GGA-PBEsol predicts that RuRhCo2 (P3m1) ((0001) plane strained biaxially by +1.5%) has a lattice constant a of 2.657 Å, a unit-cell parameter c of 8.086 Å, a D_calc of 10.81 g/cm3, an average nearest-neighbor distance ⟨dNN⟩ of 2.482 Å, a distance from cobalt to the closest atom in its first coordination shell of 2.422 Å and a distance from cobalt to the furthest atom in its first coordination sphere of 2.657 Å.

rigid-ion Morse (force field) gives Ni4TiSiO8 (F-43m) (in the Ni4TiGeO8 lattice) (remark: without LO-TO splitting) a highest phonon wavenumber at q = 0 (without LO–TO splitting) of 847 cm⁻¹.

GGA-PBE predicts that 4H-SiC has a lattice constant a of 3.100 Å, a unit-cell parameter c of 10.15 Å, a D_calc of 3.152 g/cm3 and an average nearest-neighbor distance ⟨dNN⟩ of 1.898 Å. As measured, it has a = 3.081, c = 10.085 Å (4H) and a density of 3.2 g/cm³ (4H).

rigid-ion Morse (force field) gives ordered Mg0.5Zn0.5O (C2) (+1.5% strain applied along the [010] axis) an atomic volume of 11.9 Å^3/atom.

GGA-PBE predicts that Na2Bi2S3Se (Imm2) (-1.2% uniaxial strain along [010]) has a strain energy Es of 1.432 meV/atom and a uniaxial tensile stress (negative in compression) of -1.490 GPa.

PW91 predicts that ordered BaHf0.5Zr0.5O3 (P4/mmm) has a computed minimum vertical band gap of 3.511 eV.

r²SCAN predicts that ordered CdSe0.25Te0.75 (Cm) has a hole effective mass mh* harmonically averaged over directions of 0.240 m₀.

GGA-PBE predicts that Ta3Hf5Si8 (Pmm2) has an enthalpy of formation of -0.36 eV/atom.

GGA-PBEsol gives TiIr3O8 (C2/m) (under 10 GPa pressure) a lattice constant a of 8.880 Å, a b lattice parameter of 6.152 Å, a unit-cell parameter c of 4.467 Å, a D_calc of 10.24 g/cm3, an average nearest-neighbor distance ⟨dNN⟩ of 1.929 Å and a distance from iridium to the closest atom in its first coordination shell of 1.926 Å.

PET-OMAD-S (machine-learned potential) predicts that ordered Zr0.2Ti0.8N (Immm) has an atomic volume of 9.8 Å^3/atom.

GGA-PBEsol predicts that ordered CuIn0.75Al0.25O2 (C2/m) has a computed minimum vertical band gap of 0.732 eV.

PBE+D3(BJ) gives AlBP2 (P-6m2) a D_calc of 2.145 g/cm3, an average nearest-neighbor distance ⟨dNN⟩ of 2.094 Å, a lattice constant a of 3.626 Å and a mean bond length between the P site and its 3 nearest neighbours of 2.094 Å.

GGA-PBE predicts that KYGa2Sb2 (Pmm2) (under 1.5 GPa pressure) has a distance from gallium to the furthest atom in its first coordination sphere of 2.753 Å and a dilatation ΔV/V of -5.467 %.

MACE-MPA-0 (machine-learned potential) predicts that MoRe6Co (P-6m2) (+1% biaxial strain in the (11-20) plane) has a strain energy Es of 4.418 meV/atom and an average in-plane stress (tensile positive) of 4.777 GPa.

LDA predicts that ScIn2AlO6 (P-6m2) has an atomic volume of 11.6 Å^3/atom.

SevenNet-0 (machine-learned potential) predicts that Hf6TaNbC8 (C2/m) has a bulk modulus of 265 GPa.